tetragonal CaNiZnSi₂ (#119) by DFT (r2SCAN) → phonon-limited resistivity at room temperature along the most conductive direction (r2SCAN) 10.56 μΩ·cm, r2SCAN electrical resistivity anisotropy ratio (max/min) 1.19, phonon contribution to the resistivity at 77 K (Ziman formula, r2SCAN meta-GGA) 1.51 μΩ·cm, r2SCAN phonon-limited TCR at room temperature 0.39 % per K, τ_Drude(300 K) 17.2 fs, intraband plasma energy at the r2SCAN level 4.91 eV
cubic MgNi₂Si (#225) by DFT (r2SCAN) → phonon-limited resistivity at room temperature along the most conductive direction (r2SCAN) 9.64 μΩ·cm, r2SCAN electrical resistivity anisotropy ratio (max/min) 1, phonon contribution to the resistivity at 77 K (Ziman formula, r2SCAN meta-GGA) 1.60 μΩ·cm, r2SCAN phonon-limited TCR at room temperature 0.362 % per K, electron transport lifetime τ_tr at room temperature (Drude model, r2SCAN) 10.9 fs, intraband plasma energy at the r2SCAN level 6.81 eV
NiZnSb (F-43m) by DFT (r2SCAN) → phonon-limited resistivity at room temperature along the most conductive direction (r2SCAN) 7.72 μΩ·cm, r2SCAN electrical resistivity anisotropy ratio (max/min) 1, phonon contribution to the resistivity at 77 K (Ziman formula, r2SCAN meta-GGA) 1.28 μΩ·cm, r2SCAN phonon-limited TCR at room temperature 0.358 % per K, electron transport lifetime τ_tr at room temperature (Drude model, r2SCAN) 13.8 fs, intraband plasma energy at the r2SCAN level 6.78 eV
hexagonal Li₂Be₃Si (#194) by DFT (r2SCAN) → phonon-limited resistivity at room temperature along the most conductive direction (r2SCAN) 10.12 μΩ·cm, r2SCAN electrical resistivity anisotropy ratio (max/min) 1.72, phonon contribution to the resistivity at 77 K (Ziman formula, r2SCAN meta-GGA) 0.49 μΩ·cm, temperature coefficient of resistivity (TCR) due to electron-phonon scattering at room temperature 0.514 % per K, electron transport lifetime τ_tr at room temperature (Drude model, r2SCAN) 45.3 fs, intraband plasma energy at the r2SCAN level 2.77 eV
Y2B2Cl (P63/mmc) by DFT (r2SCAN) → phonon-limited resistivity at room temperature along the most conductive direction (r2SCAN) 12.61 μΩ·cm, r2SCAN electrical resistivity anisotropy ratio (max/min) 15.61, phonon contribution to the resistivity at 77 K (Ziman formula, r2SCAN meta-GGA) 1.61 μΩ·cm, temperature coefficient of resistivity (TCR) due to electron-phonon scattering at room temperature 0.43 % per K, electron transport lifetime τ_tr at room temperature (Drude model, r2SCAN) 18.0 fs, intraband plasma energy at the r2SCAN level 3.85 eV
LiSc4Ru2Al (P4/mmm) by DFT (r2SCAN) → phonon-limited resistivity at room temperature along the most conductive direction (r2SCAN) 12.07 μΩ·cm, r2SCAN electrical resistivity anisotropy ratio (max/min) 1.97, electron-phonon resistivity at 77 K in the Ziman approximation 2.30 μΩ·cm, r2SCAN phonon-limited TCR at room temperature 0.38 % per K, electron transport lifetime τ_tr at room temperature (Drude model, r2SCAN) 14.3 fs, intraband plasma energy at the r2SCAN level 4.37 eV
LuTe (P63/mmc) by DFT (r2SCAN) → phonon-limited resistivity at room temperature along the most conductive direction (r2SCAN) 39.79 μΩ·cm, r2SCAN electrical resistivity anisotropy ratio (max/min) 1.56, phonon contribution to the resistivity at 77 K (Ziman formula, r2SCAN meta-GGA) 11.42 μΩ·cm, r2SCAN phonon-limited TCR at room temperature 0.34 % per K, electron transport lifetime τ_tr at room temperature (Drude model, r2SCAN) 7.2 fs, intraband plasma energy at the r2SCAN level 3.60 eV
antiperovskite Sc₃SnC by DFT (r2SCAN) → phonon-limited resistivity at room temperature along the most conductive direction (r2SCAN) 25.51 μΩ·cm, r2SCAN electrical resistivity anisotropy ratio (max/min) 1, phonon contribution to the resistivity at 77 K (Ziman formula, r2SCAN meta-GGA) 2.27 μΩ·cm, r2SCAN phonon-limited TCR at room temperature 0.411 % per K, electron transport lifetime τ_tr at room temperature (Drude model, r2SCAN) 21.2 fs, intraband plasma energy at the r2SCAN level 3.01 eV